{"formula": "CuAl₅TeS₇", "sg": "No. 164", "xc": "derived from HSE06, and from the study of doping limits (r²SCAN+rVV10, against HSE06's band edges)", "width of the Fermi-level window between the doping limits [eV]": 1.09}
{"formula": "W₄Al₃B₄", "sg": "No. 71", "case": "neutral aluminum-site vacancy (V_Al), Al-rich", "xc": "r²SCAN", "defect formation enthalpy ΔHf [eV]": 1.09}